Formula & Symmetry & Functional & Result \\
\hline
NaMoSiO$_5$ & C2/c & r2SCAN+U & computed least direct gap 0.98 eV \\
LiTlThCl$_6$ & P-31c & r2SCAN shifted to the HSE06 gap + SOC & refractive index at long wavelengths 1.76; electronic permittivity 3.09; refractive index at 589 nm 1.79; birefringence at long wavelengths 0.002; birefringence at 589 nm 0.001; Abbe number 35 \\
Ba$_2$OsO$_5$ & Pnma & r2SCAN & computed least direct gap 0.10 eV; computed band gap with spin-orbit coupling 0.00 eV \\
Ca$_2$RhAu & P4/mmm & r2SCAN & states at the Fermi level 0.26 per eV per atom \\
YAlGeO5 & C2/c & r2SCAN & distance to the next valence band 0.02 eV \\
V$_2$Ni$_9$Sn & P4/mmm & r2SCAN & shear modulus 93.3 GPa; Young's modulus 244 GPa; Poisson ratio 0.31; density 9.04 g/cm³; hydrostatic bulk modulus 213 GPa; universal anisotropy index 0.46 \\
CeScO$_2$Se & P4mm & r2SCAN & formation energy -3.29 eV/atom \\
Ca2In6Sn & P-3m1 & r2SCAN & electrons per atom (filled shells, In 5s) 1.2; band centre from the Fermi level (filled shells, In 5s) -5.32 eV; electrons per atom (filled shells, In 5p) 2.2; band centre from the Fermi level (filled shells, In 5p) -3.04 eV; electrons per atom (filled shells, Sn 5s) 1.4; band centre from the Fermi level (filled shells, Sn 5s) -7.41 eV \\
iron cobaltite & Imma & r2SCAN+U shifted to the HSE06 gap & computed onset above band gap 0.90 eV; onset of direct absorption at 10 per μm 3.54 eV; direct absorption at 589 nm 0.00 per μm; efficiency of an ideal solar cell 0.5 μm thick by direct absorption 2.3 % \\
CaPt$_2$SnSi & P4/nmm & r2SCAN & formation energy -0.93 eV/atom \\
LaMg$_2$Cu & Cmcm & r2SCAN & absorption of a small sphere in water (400 to 700 nm) 21 μm²/μm³; absorption of a small sphere in water (700 to 1350 nm) 4.2 μm²/μm³ \\
YNi$_2$GeSi & I4mm & r2SCAN & interband ε2 (3 eV) 10; interband ε2 (5 eV) 8.4 \\
Ti$_4$SnC$_2$Te & P-6m2 & r2SCAN & interband ε2 (0.5 eV) 57; interband ε2 (0.75 eV) 46; interband ε2 (1 eV) 29; interband ε2 (1.25 eV) 25; interband ε2 (1.5 eV) 22; interband ε2 (2 eV) 14 \\
Mg2Ga2Se4S & P-3m1 & r2SCAN+rVV10 shifted to the HSE06 gap & refractive index at long wavelengths 2.47; electronic permittivity 6.11; refractive index at 589 nm 2.63; birefringence at long wavelengths 0.113; birefringence at 589 nm 0.170; onset of direct absorption at 1 per μm 2.48 eV \\
NbAl & Cmmm & r2SCAN & permittivity at 633 nm (ε1) -4.3; permittivity at 633 nm (ε2) 18 \\
Zr$_3$Bi & P4/mmm & r2SCAN & volume 23.0 Å³/atom \\
La2NiGaO6 & P21/c & r2SCAN+U & mean spins with what they induce (Ni) 1 μB \\
C$_5$H$_5$NS & P2$_1$/c & r2SCAN+rVV10 & hole mass (at 18° from [10−1]) 2.2 m_e; hole mass (along b) 4.3 m_e; hole mass (at 10° from [101]) 12 m_e \\
Y$_4$SiSe$_2$ & Cmcm & r2SCAN+rVV10 & nearest neighbours (Y–Se) 2.77 Å; nearest neighbours (Y–Si) 2.84 Å \\
GdC$_6$N$_9$ & Cmcm & r2SCAN & effective density of valence states at 300 K 3.9e+20 per cm³; distance to the next valence band of its spin 0.00 eV; distance to the valence top of the other spin 0.01 eV \\
BiAlTeO$_6$ & P-31c & r2SCAN & mean Bader charge (Bi) 2.13 e; mean Bader charge (Al) 2.59 e; mean Bader charge (Te) 3.44 e; mean Bader charge (O) -1.36 e \\
ScPdCuSn & F-43m & r2SCAN & electrons per atom (filled shells, Sn 5s) 1.4; band centre from the Fermi level (filled shells, Sn 5s) -8.31 eV; electrons per atom (filled shells, Sn 5p) 3.3; band centre from the Fermi level (filled shells, Sn 5p) -3.47 eV \\
La3Zn2In3 & Cmcm & r2SCAN & states at the Fermi level per eV per atom of its element (La 5d) 0.76; states at the Fermi level per eV per atom of its element (La 4f) 0.055; states at the Fermi level per eV per atom of its element (Zn 3d) 0.008; states at the Fermi level per eV per atom of its element (In 5s) 0.014; states at the Fermi level per eV per atom of its element (In 5p) 0.17 \\
C$_8$H$_{10}$O$_4$ & P-1 & r2SCAN+rVV10 shifted to the HSE06 gap & computed onset above band gap 0.06 eV; onset of direct absorption at 10 per μm 3.37 eV; direct absorption at 589 nm 0.00 per μm; efficiency of an ideal solar cell 0.5 μm thick by direct absorption 1.9 % \\